Computed values

Compound  Symmetry  System  Functional  Result
orthorhombic Sc4IrTe  Pnma  Mössbauer hyperfine parameters of 193Ir  r²SCAN  quadrupole splitting (QS) at the Ir site 3.98 mm/s; V_zz at the Ir nucleus 24.8 ×10²¹ V/m²; Ir quadrupolar asymmetry parameter η_Q 0.49
MoFeNiIr  I-4m2  -  r²SCAN with spin–orbit coupling  Ni orbital magnetic moment (spin quantization axis along [110]) 0.007 μB; Ir orbital magnetic moment (spin quantization axis along [110]) 0.016 μB
rhombohedral CoAuS2  R-3m  -  r²SCAN  abs(C_Q) for Au 603 MHz; highest pure quadrupole resonance frequency of gold 301 MHz
P-43m Cu3TaSe4(110)/Fd-3m MgAl2O4(110)  -  -  r²SCAN+rVV10  W_sep 0.89 J m-2; interface dipole potential 2.72 eV
tetragonal Co4Pt  I4/m  -  r²SCAN  V_zz at the Co nucleus 0.58 ×10²¹ V/m²; Co quadrupolar asymmetry parameter η_Q 0.01; abs(C_Q) for Co 5.94 MHz; V_zz at the Pt nucleus 2.51 ×10²¹ V/m²; Pt quadrupolar asymmetry parameter η_Q 0.00
Bi2Te2S/WSe2 vdW heterojunction  -  -  HSE06 with a spin-orbit shift  theoretical bandgap of the bottom layer 1.720 eV; theoretical bandgap of the top layer 0.576 eV
monoclinic Na2Mn(AsO4)(CO3)  P21/m  -  r²SCAN with spin–orbit coupling  orbital moment μ_L of Mn for b-axis magnetisation -0.008 μB
tetragonal Ag2Co2F7  I41/amd  -  r²SCAN  Néel temperature 21 K; mean-field critical temperature 39 K; Curie-Weiss temperature θ_CW -36 K; bandwidth of the spin-wave dispersion 10 meV; max. magnon speed 3.2 km s⁻¹; magnon velocity (minimum) 2.0 km s⁻¹